Computed values

Formula & Space group & Functional & Remark & Result & experiment \\
\hline
SrHfO3 & Cmcm & GGA-PBEsol & - & arithmetic mean of the Voigt and Reuss shear moduli 15.98 GPa; Young's modulus (Voigt–Reuss–Hill average) 44.82 GPa; Poisson's ratio ν$_H$ in the Hill approximation 0.402; longitudinal wave speed c$_L$ in a polycrystal 4.405 km s⁻¹; S-wave velocity of the polycrystalline material 1.782 km s⁻¹; Debye temperature from elastic constants 218.7 K & SrHfO3 (orthorhombic perovskite, Pnma): shear modulus = 87.9 GPa (ceramic, 298 K, 91% dense, ultrasonic pulse-echo), longitudinal speed of sound = 6118 m/s (ceramic, 298 K, 91% dense, ultrasonic pulse-echo), transverse speed of sound = 3531 m/s (ceramic, 298 K, 91% dense, ultrasonic pulse-echo), Debye temperature = 490 K (ceramic, from elastic constants, 91% dense, ultrasonic pulse-echo); SrHfO3 (perovskite, Pnma): Young's modulus = 194 GPa \\
Hf3Zr3CoSb2 & P-62m & MACE-MPA-0 (machine-learned potential) & - & arithmetic mean of the Voigt and Reuss shear moduli 60.18 GPa; Young's modulus (Voigt–Reuss–Hill average) 155.1 GPa; second-order elastic constant C$_{11}$ 199.8 GPa; second-order elastic constant C$_{12}$ 92.82 GPa; second-order elastic constant C$_{13}$ 92.33 GPa; second-order elastic constant C$_{33}$ 154.4 GPa & - \\
V$_4$Ru$_8$Ga$_3$Si & Pmmm & MACE-MPA-0 (machine-learned potential) & - & arithmetic mean of the Voigt and Reuss shear moduli 120.2 GPa; Young's modulus (Voigt–Reuss–Hill average) 311.5 GPa; max. Γ phonon freq. (computed cell) 297.5 1/cm; E$_{mix}$ (ref. VRu$_2$Ga and VRu$_2$Si, both P42/mmc) -0.071 meV atom⁻¹; Poisson's ratio ν$_H$ in the Hill approximation 0.296; longitudinal wave speed c$_L$ in a polycrystal 6.579 km s⁻¹ & - \\
MoPt5Cu4 & P4/mmm & EAM (force field) & - & arithmetic mean of the Voigt and Reuss shear moduli 49.55 GPa; Young's modulus (Voigt–Reuss–Hill average) 137.0 GPa; second-order elastic constant C$_{11}$ 293.1 GPa; second-order elastic constant C$_{12}$ 126.8 GPa; second-order elastic constant C$_{13}$ 176.9 GPa; second-order elastic constant C$_{33}$ 210.7 GPa & - \\
LaRu$_2$Si$_2$N & I4/mmm & PET-OMat-S (machine-learned potential) & - & arithmetic mean of the Voigt and Reuss shear moduli 55.26 GPa; Young's modulus (Voigt–Reuss–Hill average) 149.2 GPa; second-order elastic constant C$_{11}$ 220.2 GPa; second-order elastic constant C$_{12}$ 111.1 GPa; second-order elastic constant C$_{13}$ 148.2 GPa; second-order elastic constant C$_{33}$ 257.6 GPa & - \\
Sr$_3$Au$_6$Zn$_3$Al$_2$Ga & F222 & PET-OMat-S (machine-learned potential) & - & arithmetic mean of the Voigt and Reuss shear moduli 13.88 GPa; Young's modulus (Voigt–Reuss–Hill average) 38.80 GPa; max. Γ phonon freq. (computed cell) 230.6 1/cm; E$_{mix}$ (ref. SrAu$_2$ZnGa and SrAu$_2$ZnAl, both I$\bar{4}$m2) -1.486 meV atom⁻¹; Poisson's ratio ν$_H$ in the Hill approximation 0.397; longitudinal wave speed c$_L$ in a polycrystal 3.034 km s⁻¹ & - \\
BeCd$_2$SeTe$_2$ & I$\bar{4}$m2 & PET-OMat-S (machine-learned potential) & - & arithmetic mean of the Voigt and Reuss shear moduli 19.66 GPa; Young's modulus (Voigt–Reuss–Hill average) 51.36 GPa; second-order elastic constant C$_{11}$ 72.79 GPa; second-order elastic constant C$_{12}$ 20.73 GPa; second-order elastic constant C$_{13}$ 36.27 GPa; second-order elastic constant C$_{33}$ 66.97 GPa & - \\
InAlS$_3$ & Cmc2$_1$ & r²SCAN+D3(BJ) & - & arithmetic mean of the Voigt and Reuss shear moduli 19.12 GPa; Young's modulus (Voigt–Reuss–Hill average) 49.43 GPa; Poisson's ratio ν$_H$ in the Hill approximation 0.292 & - \\
Ba$_3$SiS$_5$ & P$\bar{4}$3m & SevenNet-0+D3(BJ) (machine-learned potential) & - & arithmetic mean of the Voigt and Reuss shear moduli 14.61 GPa; Young's modulus (Voigt–Reuss–Hill average) 39.11 GPa; second-order elastic constant C$_{11}$ 53.58 GPa; second-order elastic constant C$_{12}$ 33.77 GPa; second-order elastic constant C$_{44}$ 18.96 GPa; max. Γ phonon freq. (computed cell) 449.2 1/cm & - \\
Ca$_2$H$_3$Br & P$\bar{3}$m1 & r²SCAN & - & arithmetic mean of the Voigt and Reuss shear moduli 29.26 GPa; Young's modulus (Voigt–Reuss–Hill average) 72.15 GPa; second-order elastic constant C$_{11}$ 89.23 GPa; second-order elastic constant C$_{12}$ 35.09 GPa; second-order elastic constant C$_{13}$ 17.33 GPa; second-order elastic constant C$_{33}$ 88.97 GPa & - \\
Pd$_5$Pt$_7$Al$_4$ & Amm2 & PET-OMat-S (machine-learned potential) & - & arithmetic mean of the Voigt and Reuss shear moduli 63.12 GPa; Young's modulus (Voigt–Reuss–Hill average) 170.2 GPa; max. Γ phonon freq. (computed cell) 305.8 1/cm; E$_{mix}$ (ref. Pt$_3$Al and Pd$_3$Al, both P4/mbm) -10.38 meV atom⁻¹; Poisson's ratio ν$_H$ in the Hill approximation 0.348; longitudinal wave speed c$_L$ in a polycrystal 4.423 km s⁻¹ & - \\
Pb$_2$CdSnTe$_4$ & P2/m & GGA-PBEsol & - & arithmetic mean of the Voigt and Reuss shear moduli 21.83 GPa; Young's modulus (Voigt–Reuss–Hill average) 56.79 GPa; Poisson's ratio ν$_H$ in the Hill approximation 0.301 & - \\
Np4S3O & Pm-3m & SevenNet-l3i5 (machine-learned potential) & - & arithmetic mean of the Voigt and Reuss shear moduli 39.50 GPa; Young's modulus (Voigt–Reuss–Hill average) 104.1 GPa; max. Γ phonon freq. (computed cell) 278.1 1/cm; Poisson's ratio ν$_H$ in the Hill approximation 0.317; longitudinal wave speed c$_L$ in a polycrystal 3.651 km s⁻¹; S-wave velocity of the polycrystalline material 1.889 km s⁻¹ & - \\
ordered Cs$_{0.5}$Rb$_{0.5}$HCl$_2$ & I422 & GGA-PBEsol & - & arithmetic mean of the Voigt and Reuss shear moduli 5.88 GPa; Young's modulus (Voigt–Reuss–Hill average) 15.41 GPa; second-order elastic constant C$_{11}$ 21.04 GPa; second-order elastic constant C$_{12}$ 12.92 GPa; second-order elastic constant C$_{13}$ 8.85 GPa; second-order elastic constant C$_{33}$ 19.21 GPa & - \\
KRbMnF$_5$ & Pmmm & HSE & - & arithmetic mean of the Voigt and Reuss shear moduli 9.31 GPa; Young's modulus (Voigt–Reuss–Hill average) 24.61 GPa; maximum local spin moment 3.767 μB; Poisson's ratio ν$_H$ in the Hill approximation 0.321; longitudinal wave speed c$_L$ in a polycrystal 3.402 km s⁻¹; S-wave velocity of the polycrystalline material 1.747 km s⁻¹ & - \\
Fe$_{12}$GaGe$_3$ & Imm2 & PET-OMat-S (machine-learned potential) & - & arithmetic mean of the Voigt and Reuss shear moduli 66.25 GPa; Young's modulus (Voigt–Reuss–Hill average) 168.5 GPa; max. Γ phonon freq. (computed cell) 284.6 1/cm; E$_{mix}$ (ref. Fe$_3$Ge and Fe$_3$Ga, both P63/mmc) -1.792 meV atom⁻¹; Poisson's ratio ν$_H$ in the Hill approximation 0.272; longitudinal wave speed c$_L$ in a polycrystal 5.053 km s⁻¹ & - \\
W$_6$Si$_3$C$_2$N & P2 & PET-MAD-S 1.6 (machine-learned potential) & - & arithmetic mean of the Voigt and Reuss shear moduli 116.2 GPa; Young's modulus (Voigt–Reuss–Hill average) 305.4 GPa; max. Γ phonon freq. (computed cell) 677.2 1/cm; E$_{mix}$ (ref. W$_2$SiN and W$_2$SiC, both Pmm2) -10.11 meV atom⁻¹; Poisson's ratio ν$_H$ in the Hill approximation 0.314; longitudinal wave speed c$_L$ in a polycrystal 5.716 km s⁻¹ & - \\
Ga6N3P2As & C222 & GGA-PBEsol & - & arithmetic mean of the Voigt and Reuss shear moduli 67.45 GPa; Young's modulus (Voigt–Reuss–Hill average) 170.0 GPa; Poisson's ratio ν$_H$ in the Hill approximation 0.260; empirical-model Hv 10.19 GPa & - \\
TiNi3Zn2 & P4/mmm & MACE-MPA-0 (machine-learned potential) & - & arithmetic mean of the Voigt and Reuss shear moduli 41.40 GPa; Young's modulus (Voigt–Reuss–Hill average) 113.2 GPa; second-order elastic constant C$_{11}$ 184.2 GPa; second-order elastic constant C$_{12}$ 102.9 GPa; second-order elastic constant C$_{13}$ 137.9 GPa; second-order elastic constant C$_{33}$ 155.8 GPa & - \\
W4CoCuAl10 & Pmmm & PET-OMat-S (machine-learned potential) & - & arithmetic mean of the Voigt and Reuss shear moduli 93.71 GPa; Young's modulus (Voigt–Reuss–Hill average) 232.4 GPa; Poisson's ratio ν$_H$ in the Hill approximation 0.240 & - \\
MgAgCl$_3$ & P2$_1$/m & GGA-PBEsol & - & arithmetic mean of the Voigt and Reuss shear moduli 8.96 GPa; Young's modulus (Voigt–Reuss–Hill average) 22.34 GPa; Poisson's ratio ν$_H$ in the Hill approximation 0.247; longitudinal wave speed c$_L$ in a polycrystal 2.797 km s⁻¹; S-wave velocity of the polycrystalline material 1.622 km s⁻¹ & - \\
Ta$_3$TiNb$_{10}$Pd$_2$ & Pmmm & PET-MAD-S 1.6 (machine-learned potential) & - & arithmetic mean of the Voigt and Reuss shear moduli 45.38 GPa; Young's modulus (Voigt–Reuss–Hill average) 123.2 GPa; max. Γ phonon freq. (computed cell) 219.2 1/cm; E$_{mix}$ (ref. Ta$_2$Nb$_5$Pd and Ti$_2$Nb$_5$Pd, both I4/mmm) -1.284 meV atom⁻¹; Poisson's ratio ν$_H$ in the Hill approximation 0.357; longitudinal wave speed c$_L$ in a polycrystal 4.465 km s⁻¹ & - \\
Sr2VInAl2S8 & P-42m & GGA-PBEsol & - & arithmetic mean of the Voigt and Reuss shear moduli 18.10 GPa; Young's modulus (Voigt–Reuss–Hill average) 46.71 GPa; max. Γ phonon freq. (computed cell) 465.7 1/cm; maximum local spin moment 1.714 μB; E$_{mix}$ (ref. SrVAlS$_4$ and SrInAlS$_4$, both P4/nbm) 5.598 meV atom⁻¹; Poisson's ratio ν$_H$ in the Hill approximation 0.290 & - \\
RbNbCl$_6$ & R$\bar{3}$ & PET-OMAD-S (machine-learned potential) & - & arithmetic mean of the Voigt and Reuss shear moduli 4.49 GPa; Young's modulus (Voigt–Reuss–Hill average) 11.51 GPa; second-order elastic constant C$_{11}$ 12.21 GPa; second-order elastic constant C$_{12}$ 5.27 GPa; second-order elastic constant C$_{13}$ 5.95 GPa; second-order elastic constant C$_{33}$ 24.72 GPa & - \\
ordered Ba$_{0.75}$Sr$_{0.25}$AgAs$_{0.5}$Sb$_{0.5}$ & Cm & MACE-MPA-0 (machine-learned potential) & - & arithmetic mean of the Voigt and Reuss shear moduli 24.36 GPa; Young's modulus (Voigt–Reuss–Hill average) 60.36 GPa; max. Γ phonon freq. (computed cell) 161.0 1/cm; E$_{mix}$ (ref. Ba$_2$Ag$_2$AsSb and Sr$_2$Ag$_2$AsSb, both P$\bar{6}$m2) 3.354 meV atom⁻¹; Poisson's ratio ν$_H$ in the Hill approximation 0.239; longitudinal wave speed c$_L$ in a polycrystal 3.375 km s⁻¹ & - \\
CuAu-type copper indium sulfide & - & DFT-LDA & - & arithmetic mean of the Voigt and Reuss shear moduli 28.05 GPa; Young's modulus (Voigt–Reuss–Hill average) 75.59 GPa; second-order elastic constant C$_{11}$ 132.3 GPa; second-order elastic constant C$_{12}$ 45.71 GPa; second-order elastic constant C$_{13}$ 70.31 GPa & - \\
Fe$_6$Co$_4$PdNi & P4mm & SevenNet-0 (machine-learned potential) & doubtful: it relaxed to a cell whose proportions differ from the given one's by over 8% & arithmetic mean of the Voigt and Reuss shear moduli 42.36 GPa; Young's modulus (Voigt–Reuss–Hill average) 112.4 GPa; second-order elastic constant C$_{11}$ 162.0 GPa; second-order elastic constant C$_{12}$ 43.65 GPa; second-order elastic constant C$_{13}$ 115.2 GPa; second-order elastic constant C$_{33}$ 172.6 GPa & - \\
WAgCu & I4mm & EAM (force field) & - & arithmetic mean of the Voigt and Reuss shear moduli 39.45 GPa; Young's modulus (Voigt–Reuss–Hill average) 106.9 GPa; second-order elastic constant C$_{11}$ 218.3 GPa; second-order elastic constant C$_{12}$ 70.27 GPa; second-order elastic constant C$_{13}$ 102.7 GPa; second-order elastic constant C$_{33}$ 134.9 GPa & - \\
Fe$_2$Co$_4$CGe$_2$ & I4/mmm & PET-OMat-S (machine-learned potential) & - & arithmetic mean of the Voigt and Reuss shear moduli 95.54 GPa; Young's modulus (Voigt–Reuss–Hill average) 246.7 GPa; second-order elastic constant C$_{11}$ 319.9 GPa; second-order elastic constant C$_{12}$ 129.1 GPa; second-order elastic constant C$_{13}$ 136.7 GPa; second-order elastic constant C$_{33}$ 324.6 GPa & - \\
ordered Sr$_{1.5}$Ca$_{0.5}$CuSb & P$\bar{4}$m2 & GGA-PBEsol & - & arithmetic mean of the Voigt and Reuss shear moduli 23.92 GPa; Young's modulus (Voigt–Reuss–Hill average) 58.76 GPa; max. Γ phonon freq. (computed cell) 170.0 1/cm; E$_{mix}$ (ref. Sr$_2$CuSb and Ca$_2$CuSb, both Fm$\bar{3}$m) 8.162 meV atom⁻¹; Poisson's ratio ν$_H$ in the Hill approximation 0.228; longitudinal wave speed c$_L$ in a polycrystal 3.678 km s⁻¹ & - \\
AlGa3Si2O10 & Cm & GGA-PBEsol & - & arithmetic mean of the Voigt and Reuss shear moduli 91.40 GPa; Young's modulus (Voigt–Reuss–Hill average) 240.1 GPa; max. Γ phonon freq. (computed cell) 928.6 1/cm; E$_{mix}$ (ref. Al$_2$SiO$_5$ and Ga$_2$SiO$_5$, both Cmcm) 4.322 meV atom⁻¹; Poisson's ratio ν$_H$ in the Hill approximation 0.314; longitudinal wave speed c$_L$ in a polycrystal 8.421 km s⁻¹ & - \\
calcium polonide (CaPo) & Fm$\bar{3}$m & GGA-PBEsol & - & arithmetic mean of the Voigt and Reuss shear moduli 21.93 GPa; Young's modulus (Voigt–Reuss–Hill average) 54.76 GPa; second-order elastic constant C$_{11}$ 83.70 GPa; second-order elastic constant C$_{12}$ 12.58 GPa; second-order elastic constant C$_{44}$ 15.70 GPa; Poisson's ratio ν$_H$ in the Hill approximation 0.248 & - \\